Calculated properties

DFT (r2SCAN) run on InGaZnO4 (amorphous, quench rate = 3 K/ps), Zn atom (with a share of the trapped electrons; neighbours O at 2.01, 2.02 and 2.04 Å; nearest metal In at 2.65 Å; 1.52 Å from the defect) at an O vacancy (charge 0; the missing O was bonded to 2 In, 1 Ga and 1 Zn; nearest metals Zn at 1.5 Å, In at 1.9 Å, Ga at 2.1 Å, In at 3.0 Å and Ga at 3.6 Å) (remark: a learned potential made the glass; includes a lasting rearrangement of the glass) finished: defect-induced increase in the s-electron population of the atom's sphere = 0.09
RPBE//rev-vdW-DF2 run on CH3C(CH3)N/Co(0001) (remark: the same calculation in rev-vdW-DF2 missed its lab check) finished: E_form (ref. CH4(g), NH3(g), H2(g)) = 3.21 eV
r2SCAN+rVV10 run on CF4 adsorbed on TiN(111), with a full layer of O in the places of the next N, and H on one O in three, coverage 1.08 per nm², intact (remark: not checked against measurements; an idealized termination) finished: adsorption energy, defined as E(adsorbate/surface) − E(surface) − E(free adsorbate) = -0.29 eV
r2SCAN+rVV10 run on Al-Ta co-doped Pbcn HfO2 (3.12 cat.% Al, 3.12 cat.% Ta), stress-free, one quasi-random Hf30AlTaO64 cell finished: effective CN of O = 2.9, mean bond length around O = 2.071 angstrom
B2GP-PLYP-D3(BJ)//ωB97X-D3(BJ) run on gas-phase dissociative electron attachment e⁻ + SiCl2(SMe) → SiCl2 + SMe⁻ (remark: not checked against measurements) finished: reaction threshold energy from thermochemistry at 0 K = 0.23 eV
DFT (r2SCAN) run on GaN (space group P63mc), interstitial Mg at the perfect basal screw dislocation, Burgers vector 1/3⟨11-20⟩, line along ⟨11-20⟩, core structure: shuffle set, in the middle of a six-membered ring, one defect per 12.7 Å of line (remark: this method missed its lab check in Si) finished: defect–dislocation binding energy at midgap EF, q = 0 at the core and q = +2 in the bulk, positive for attraction = 1.79 eV, binding energy to the dislocation in charge state +2 (positive = attractive) = 1.37 eV
RPBE + Boltzmann transport run on LuNi2Si2 (space group I4/mmm) (remark: the same calculation in r2SCAN missed its lab check) finished: phonon-limited electrical resistivity along a at 295 K = 21.6 μΩ-cm, electrical resistivity due to phonon scattering at 295 K, current along c = 11.7 μΩ-cm, phonon-limited electrical resistivity at 295 K, averaged over directions = 16.8 μΩ-cm
r2SCAN on r2SCAN+rVV10 geometries run on HfO2 in the amorphous state, one Ne atom, at one cell's lowest site, centred 2.29 Å from the nearest atom of the undisturbed glass, closest contact Ne to O 2.43 Å (remark: not checked against measurements; a learned potential made the glass) finished: solution energy (relative to the free gas, negative if bound) = 0.47 eV
DFT (r2SCAN) run on V_O + NH near the interface of a-SiO2 on a-InGaZnO4 (model no. 2), 0.5 Å into the amorphous InGaZnO4 from interface 1 (remark: one site in one model; the glass itself may hold the carrier; the same calculation in HSE06 missed its lab check) finished: Fermi level above the amorphous InGaZnO4 VBM at which charge states +1 and 0 have equal formation energy = 0.28 eV
r2SCAN with semicore states run on amorphous In-Ga-Zn-O (In:Ga:Zn = 4:2:3), In atom (bonded to 6 O at 2.09 to 2.25 Å) (the higher in coupling of 2 such), defect-free, quenched sample 2 (remark: such values missed their lab check, which had only other elements; a learned potential made the glass; the sign means little, as η is near 1) finished: ¹¹⁵In nuclear quadrupole coupling constant (C_Q) = 235 MHz
RPBE run on NiSi2 (space group Fm-3m), interstitial Si (remark: not checked against measurements; its lowest form is Si on Ni's site plus Ni interstitial; which defect holds an off-stoichiometry is unsure) finished: defect formation energy (effective), E_f^eff, for the on-stoichiometry crystal at 300 °C = 3.02 eV, association energy (positive = bound) for Si on Ni's site and Ni interstitial = 0.09 eV
scalar-relativistic ωB97M-V run on gold–mercury neutral-atom pair in isolation, lowest electronic state found, relative to the separate atoms (remark: not checked against measurements) finished: E_int at R = 1 Å = 379.8 eV, E_int at R = 1.1 Å = 245.5 eV, E_int at R = 1.2 Å = 160.6 eV, E_int at R = 1.3 Å = 105.5 eV, E_int at R = 1.4 Å = 69.76 eV, E_int at R = 1.5 Å = 45.93 eV
r2SCAN on r2SCAN+rVV10 geometries run on hydrogenated amorphous silicon-carbon alloy (a-SiC:H) with 42 at.% H (model composition Si40C44H60), reaction Si-H + HF → Si-F + H2 of one molecule with one Si-H bond, at one 1.49 Å bond picked as typical, with the attacked Si bonded to 2 H and 2 C, and the leaving H to 1 Si (remark: the same calculation in r2SCAN+rVV10 missed its lab check on reaction energies; the glass is a bond-switching model) finished: reaction energy (relative to the gas-phase molecule and pristine glass, by-product in the gas phase, negative if exothermic) = -1.28 eV
rev-vdW-DF2 run on Ru(CO)3* on Al-terminated RuAl(100) finished: nearest surface Al distance from adsorbate Ru = 2.65 angstrom, shortest adsorbate-surface Ru-Ru bond length = 3.07 angstrom, maximum Ru-C bond length within the adsorbate = 1.92 angstrom, r(C–O) within the adsorbate = 1.17 angstrom
r2SCAN+rVV10 run on hydroxyl-covered (0001) face of alpha-Al2O3 bearing 15.3 bridged OH groups per square nanometre, Cl atom (bonded to B; accepting 2 H bonds from O; one of 3 alike) of intact adsorbed BCl3, coverage 0.73 per nm² (remark: a bond of the surface opens) finished: bond distance R(Cl–B) = 1.88 angstrom, length of the shortest hydrogen bond accepted from O (H to acceptor) = 2.34 angstrom, z coordinate relative to the highest non-hydrogen atom of the slab without adsorbate = 2.7 angstrom
ωB97X-D3(BJ) run on gaseous SnCl3(NCO), name: trichloro(isocyanato)tin finished: Sn–Cl interatomic distance (central atom to ligand) = 2.279 angstrom, d(Sn–N) = 1.980 angstrom, Cl–Sn–Cl interatomic angle = 110 °, smallest angle between Sn–Cl and Sn–N bonds at the same Sn atom = 109 °, max. bond angle Cl-Sn-N = 110 °
HSE06 on r2SCAN+rVV10 geometries run on Ta-doped 2H-MoSe2 (P63/mmc, 12.5% of Mo sites substituted, 2.0×10²¹ cm⁻³), bulk layered crystal, periodic array of neutral dopants, at the undoped r2SCAN+rVV10 lattice, no spin-orbit coupling (remark: not checked against measurements) finished: ΔE on doping, lowest split VBM level (minority spin) = -0.744 eV, spectral weight of the lowest-energy component of the split valence band maximum in the minority-spin channel = 9 %, energy of the second-lowest minority-spin VBM-derived level relative to the undoped VBM = 0.322 eV, minority-spin spectral weight of the second-lowest level of the split valence band edge = 88 %
one-shot HSE06 on r2SCAN+rVV10 orbitals and geometries run on Pca2_1 ZrO2 (101) slab in vacuum (6 cation layers), polar axis c, with 1 × (F⁻ added on the positive face and O replaced by F on the negative face) per 37 Å² cell (remark: this method missed its lab check; the k-mesh can miss a band edge) finished: ionization energy (IE) from the bulk VBM at the face with positive polarization charge = 7.69 eV, bulk-based ionization potential (IP) of the negative polar face = 8.46 eV
HSE06 ΔSCF on r2SCAN geometries run on beta-Si3N4 (space group P63/m), Si-on-N antisite, charge -1, on the N site with 3 Si at 1.73 to 1.74 Å, atom: Si with 3 Si at 2.12 to 2.17 Å, part of the defect (remark: such values missed their lab check; the frozen core may make Si's shifts 10 to 20% too large) finished: Si 2p XPS chemical shift relative to the defect-free host = -5.27 eV
RPBE//r2SCAN+rVV10 run on Si(001)-(2×1) with no spectator adsorbates around the reaction site, reaction AsH2* → AsH* + H* (decomposition of an adsorbed fragment; the group's H moves to a surface Si atom that is two bonds from its site, and its As atom bonds to a surface Si atom that is two bonds from its site) at the two atoms of one dimer (Si-AsH2 and Si-H), 2.36 nm² cell (remark: not checked against measurements; a bare dimer is flat rather than buckled in some state) finished: reaction energy to the product at the most stable site found = -0.76 eV
r2SCAN+rVV10 run on OH-terminated α-cristobalite SiO2(101) with 4.9 single Si-OH groups per nm², band of the Hf-N stretch of N bonded to two C and Hf (mixed with the rock of CH3 bonded to C; skeletal bend at N bonded to two C and Hf; the highest in wavenumber of 3 such; one mode per cell) at the reacting site after the step O-H* + Hf(NEtMe)4 → O-Hf(NEtMe)3* + HNEtMe, 1.6 nm² cell (remark: the product may have lower forms) finished: average length of the bonds undergoing the stretching vibration = 2.028 angstrom, Cartesian interatomic force constant along the bond = 17.6 eV/Å², fraction of the band's vibrational character from the assigned motion = 27 %
r2SCAN+rVV10//rev-vdW-DF2 run on splitting of surface-bound SiOC(CH3)(CHC(CH3)(O)) into surface-bound acac and one Si adatom on the (111) face of Ni, acac: acetylacetonate (remark: the same calculation in rev-vdW-DF2 missed its lab check) finished: ETS − EIS, with the adsorbed reactant as initial state = 0.68 eV
scalar-relativistic r2SCAN run on an isolated pair of neutral Si and Pb atoms, lowest electronic state found, spin-unrestricted finished: ⟨S²⟩ value at R = 0.25 Å = 2.01, ⟨S²⟩ value at R = 0.3 Å = 0.00, ⟨S²⟩ value at R = 0.35 Å = 2.00, ⟨S²⟩ value at R = 0.4 Å = 2.00, ⟨S²⟩ value at R = 0.45 Å = 2.00, ⟨S²⟩ value at R = 0.5 Å = 2.00
optB88-vdW//rev-vdW-DF2 run on SiHCl2 on the Si-terminated TiSi2(111) slab (Strukturbericht C54, initial Cl adatom density 10.3 per nm²), 1.36 nm² cell (remark: the same calculation in rev-vdW-DF2 missed its lab check on clean surfaces; the surface itself rearranges; the layer rearranges into a higher form than its reference, and a lower one may exist; an adsorbed state may be short-lived; the layer has a lower arrangement that the search missed; may include a further rebuilding of the surface) finished: E_form (ref. HCl(g), SiH4(g), H2(g)) = -1.91 eV, change in adsorption energy relative to the clean surface (positive = weaker binding) = 0.43 eV
DFT (r2SCAN) run on indium zinc oxide (amorphous, 2 In per 1 Zn), Zn atom (neighbours O at 1.94, 1.95 and 1.97 Å; H at 1.78 Å; nearest metal Zn at 2.97 Å; 1.78 Å from the defect) at an O vacancy holding two H (charge 0; as two H on metals; the missing O was bonded to 2 In and 2 Zn; nearest metals In at 2.1 Å, Zn at 2.2 Å, Zn at 2.3 Å, In at 2.3 Å and Zn at 3.3 Å) (remark: such values missed their lab check; a learned potential made the glass) finished: ⁶⁷Zn NQCC (C_Q) = 29.1 MHz, η (EFG) = 0.56
B2GP-PLYP-D3(BJ)//ωB97X-D3(BJ) run on gas-phase dissociative electron attachment e⁻ + InMe2 → InMe⁻ + CH3 (remark: not checked against measurements) finished: reaction threshold energy from thermochemistry at 0 K = 0.89 eV
RPBE run on ZnO (space group P63mc), wurtzite structure, in tension along [2-1-10], other stresses relaxed (remark: the same calculation in r2SCAN missed its lab check) finished: ideal tensile strength σ_ideal at the first Cauchy stress maximum = 17.0 GPa
RPBE//rev-vdW-DF2 run on Mo(HCl)NCl4 adsorbed on Mo/N-terminated β-Mo2N(001) (remark: the same calculation in rev-vdW-DF2 missed its lab check) finished: reaction energy to form it from solid molybdenum and gaseous HCl, NH3 and H2 = -3.13 eV
PBE0-D3(BJ)//ωB97X-D3(BJ) run on the gas-phase ion-pair formation e⁻ + Rh(Me-amd)(C2H4) → Rh(C2H4)⁺ + Me-amd⁻ + e⁻, Me-amd: N,N'-dimethylacetamidinato (remark: not checked against measurements) finished: reaction threshold energy from thermochemistry at 0 K = 8.55 eV
rev-vdW-DF2 run on α-MoSi2 finished: harmonic formation enthalpy at 298 K = -0.448 eV atom⁻¹
r2SCAN+rVV10 run on C2/m β-Ga2O3 as a free-standing (001) film of 6 cation layers, indexed on a 12.2 × 3.0 × 5.8 Å cell, 2×1 cell, with 2 × (O replaced by NH) on each face per 37 Å² cell (remark: not checked against measurements; sensitive to the arrangement of H; the k-mesh can miss a band edge) finished: Eea relative to the bulk conduction-band edge (mean of both sides) = 4.42 eV
ωB97M-V//ωB97X-D3(BJ) run on gaseous MoCp2Cl, name: chlorobis(cyclopentadienyl)molybdenum (remark: not checked against measurements; a ground state's spin is unsure) finished: first adiabatic ionization energy = 6.29 eV